hydroxylated wurtzite ZnO(10-10) with 3.0 on-top OH, 3.0 μ-OH and 3.0 H2O per square nanometre, Mg atom (in C5H5Mg; bonded to 5 C, and to 3 O of the surface) of the adsorbed product of the step O-H* + MgCp2 → O-Mg(C5H5)* + CpH, surface concentration Γ = 0.75 nm⁻²; PBEsol ΔSCF on r²SCAN+rVV10 geometries (remark: not checked against measurements; the product may have lower forms); Mg 2p3/2 BE shift referenced to Mg bonded to 10 C in the free bis(cyclopentadienyl)magnesium molecule: -1.94 eV
bare MgO (100) substrate, surface Mg atom (bonded to 5 O, and to N of the adsorbate; 0.1 Å above the adsorbate-free surface's top heavy atom; one of 2 alike) beside intact adsorbed SiH2(NHtBu)2, surface concentration Γ = 0.71 nm⁻²; PBEsol ΔSCF on r²SCAN+rVV10 geometries (remark: its lab check passed, but had no case like this); magnesium 2p3/2 core-electron binding energy shift (ΔCEBE) from the same level in the substrate: 0.57 eV